With r2SCAN on HSE06 geometries, we obtain for an indium–aluminum defect pair (In_Si–Al_Si) in Si-I (charge -1, spin 1/2, about C3v symmetry, nucleus: Si with 4 Si at 2.35 to 2.36 Å, 7.92 Å from the atom with the most spin, mean of 3 alike) (remark: the isotropic part lacks core polarization) a ²⁹Si a_iso of -11.8 MHz and a silicon-29 dipolar hyperfine coupling constant (A∥ − A_iso)/2 of -1.70 MHz.